Calculated properties

Within DFT-r2SCAN, ScHfZn in No. 107 is found to have an interband imaginary permittivity ε″ at 3 eV of 16 and an interband imaginary permittivity ε″ at 5 eV of 8.2.
Within DFT-r2SCAN, Ag2RhF6 in No. 14 is found to have a μ_Ag of 0.14 Bohr magnetons and a μ_Rh of 0.35 Bohr magnetons.
Tl2ThI4Br2 in No. 12 was studied in r2SCAN+rVV10, where its b-axis hole mass mh,b equals 0.63 m₀, its effective mass of holes at 5° to the c-axis equals 1.6 m₀ and its valence-band hole effective mass at an angle of 5° to the reciprocal axis a* equals 4.9 m₀.
Within DFT-r2SCAN, PdAu2Sn2Sb2 in No. 12 is found to have a mean atoms-in-molecules (AIM) charge on Pd of -0.52 e, a mean atoms-in-molecules (AIM) charge on Au of -0.73 e, a mean atoms-in-molecules (AIM) charge on Sn of 0.67 e and a mean atoms-in-molecules (AIM) charge on Sb of 0.32 e.
Within DFT-r2SCAN, Tm2ZnS4 in No. 62 (remark: 4f levels left out) is found to have a band gap pressure coefficient of -25.5 meV/GPa, a theoretical bandgap volume deformation potential αV of 1.90 eV, a theoretical V(∂Eg^dir/∂V) of 1.90 eV and an incompressibility K of 74.7 GPa.
La21Mn8C12Bi7 in No. 225 was studied in DFT-r2SCAN, where its net spin moment equals 0.00 Bohr magnetons per atom.
Within DFT-r2SCAN, Sc2Ni2Ga in No. 71 is found to have an elastic modulus c44 of 16.2 GPa, an elastic modulus c55 of 43.2 GPa and an elastic modulus c66 of 74.7 GPa.
Ba2Te3 in No. 141 was studied in r2SCAN+rVV10, where its mean atoms-in-molecules (AIM) charge on Ba equals 1.38 e and its mean atoms-in-molecules (AIM) charge on Te equals -0.92 e.
AlTiN2 in P4/mmm was studied in DFT-r2SCAN, where its bulk resistivity times mean free path along the axis where the product is largest equals 10.4 ×10⁻¹⁶ Ω m².
Within DFT-HSE06, C16H16BFeP in No. 2 is found to have a theoretical band gap of 4.35 eV.
Within DFT-r2SCAN, Ca2ZnF6 in No. 14 is found to have an elastic modulus c46 of 3.8 GPa.
Within DFT-r2SCAN, Ag3Ga2Al in No. 59 is found to have an interband imaginary permittivity ε″ at 0.5 eV of 91, an interband imaginary permittivity ε″ at 0.75 eV of 59, an interband imaginary permittivity ε″ at 1 eV of 56, an interband imaginary permittivity ε″ at 1.25 eV of 55, an interband imaginary permittivity ε″ at 1.5 eV of 42 and an interband imaginary permittivity ε″ at 2 eV of 24.